Simulation summary

Q: What does DFT (LDA) give for CaMg2Sb2 (P-3m1) (at 8 GPa)?
A: The lowest optical phonon frequency at Γ (imaginary shown as negative) is 94.35 cm^-1.

Task: estimate the PET-MAD-S 1.6 (machine-learned potential) result for barium zirconium arsenide (BaZr2As2) (I4/mmm, #139).
Answer: formation energy per atom -1.13 eV atom⁻¹